Computed values

Compound; Space group; Case; Theory; Remark; Result; experiment
Zn4InGaO7; P63/mmc; -1.2% biaxial strain in the (0001) plane; HSE06; -; calculated band gap 2.79 eV; Zn4InGaO7 (amorphous): optical gap 2.85 eV (298 K, nominal target composition, film Zn content differs, Tauc plot)
Ba3SrZn4O8; Pm; -; PBEsol; -; "shear modulus (Hill average) 47.46 GPa; Young's modulus (Hill average) 123.2 GPa; highest zone-centre vibration of the computed cell 653.8 cm⁻¹; energy of mixing from SrZnO2 and BaZnO2 in the Pnma structure 7.768 meV/atom; Poisson's ratio (Hill average) 0.298; longitudinal speed of sound in a polycrystal 5.139 km/s"; -
CsSbTe2; R-3m; -; GW (G₀W₀@r2SCAN); -; calculated band gap 1.26 eV; -
Sn3S4Se2; C2/m; -3% [010] uniaxial strain; rVV10; -; "energy relative to the unstrained cell 6.983 meV/atom; uniaxial stress, positive in tension -3.080 GPa"; -
MgIn4As4Se; R3m; -; PBEsol; -; volume 27.9 Å³ per atom; -
Cd3Zn2Se2Te3; R3m; +1.5% biaxial strain in (0001), no Poisson relaxation; r²SCAN; -; "energy relative to the unstrained cell 4.543 meV/atom; mean in-plane stress, positive in tension 1.562 GPa"; -
Ta4AlC2As; P-6m2; -; SOGGA; -; formation energy -0.60 eV per atom; -
W2Al; I4/mmm; -; PBEsol; -; volume 15.4 Å³ per atom; -
Pb2CdSe2Te; P-3m1; -; rSCAN; doubtful; mean electron effective mass 0.22 electron masses; -
InGaAl4As6; P3m1; -; HSE06; -; calculated smallest direct gap 1.391 eV; -
Cu2GaBSe4; I-4; -; r²SCAN; -; "transverse speed of sound in a polycrystal 2.670 km/s; elastic Debye temperature 330.4 K"; -
HfW2MoSi4; Pm; -; PBEsol; -; "lowest optical phonon at the zone centre (negative if imaginary) 99.04 cm⁻¹; electron-phonon coupling constant λ 0.540; electrons' mean free path at 300 K 3.712 nm"; -